r2SCAN+rVV10 gives galena (PbS) (Fm-3m) a calculated electronic band gap of 0.58 eV. Experimentally, PbS (Fm-3m) has a band gap of 0.4 eV (bulk).

rVV10 gives ZrMo2Te6 (P-31m) a theoretical density of 6.939 g/cm³, an average nearest-neighbor distance of 2.816 Å, a lattice constant a of 6.438 Å, a unit-cell edge length c of 6.991 Å and an average of the 6 shortest interatomic distances from the Mo site of 2.808 Å.

r2SCAN+D3(BJ) gives ZrMoS$_{4}$ (No. 6) (biaxially strained by -1.5% in the (001) plane) an average DOS within approximately ±0.2 eV of the Fermi level of 0.547 states/eV per atom, a strain energy per atom of 5.992 meV/atom and a mean in-plane stress σ$_{∥}$ (positive = tensile) of -3.387 GPa.

LDA (VWN) gives corundum-type In$_{2}$S$_{3}$ (biaxially strained by +0.5% in the (10-10) plane) a calculated min. direct gap of 0.410 eV. When unstrained In2S3 (β, I41/amd) is measured, the smallest direct gap is 2.03 eV (300 K, optical).

DFT (PBEsol) gives CuSnO$_{3}$ (No. 62) an average DOS within approximately ±0.4 eV of the Fermi level of 0.527 states/eV per atom, a spin polarization near the Fermi level of -68.91 % and a largest local magnetic moment (spin contribution) of 0.597 Bohr magnetons.

DFT-LDA gives WNbS2Se2 (R3m) an average DOS within approximately ±0.2 eV of the Fermi level of 0.464 states/eV per atom.

DFT (PBEsol) predicts that Li$_{2}$GeSSe$_{2}$ (No. 44) has a lowest optical phonon frequency at Γ (imaginary shown as negative) of 29.78 cm^-1.

HSE06 hybrid DFT predicts that NbIr (No. 123) (biaxially strained by +1.6% in the (110) plane) has a lowest optical phonon frequency at Γ (imaginary shown as negative) of 142.0 cm^-1.

mBEEF predicts that KMgZnBO$_{3}$Br$_{2}$ (No. 146) has an atomic volume of 23.1 Å³ per atom.

MACE-MPA-0 (machine-learned potential) predicts that Ti2MoNi (Cmmm) has an atomic volume of 14.8 Å³ per atom.

PBE0 gives Al2B2AsP3 (Pm) (remark: doubtful: it includes the strain energy of another functional's geometry) a mixing energy relative to AlBP$_{2}$ and AlBAs$_{2}$ in the Pmn21 structure of -15.88 meV/atom.

DFT (PBEsol) gives Ir$_{3}$Ga (No. 140) (remark: without LO-TO splitting) a maximum zone-center phonon frequency (no LO-TO splitting) of 279 cm^-1.

optB88-vdW predicts that Y$_{3}$PdCu$_{2}$ (No. 123) has an atomic volume of 21.0 Å³ per atom.

HISS+SOC gives IrCu3 (P-6m2) an atomic volume of 12.7 Å³ per atom.

HSE06 hybrid DFT gives SnSi3 (Imm2) (+0.8% uniaxial strain along [001]) a calculated electronic band gap of 0.68 eV.

r2SCAN+rVV10 gives WOCl$_{4}$ (No. 79) ((001) biaxial strain, ε$_{∥}$ = +1%, ε$_{⊥}$ = 0) (remark: without LO-TO splitting) a maximum zone-center phonon frequency (no LO-TO splitting) of 820 cm^-1.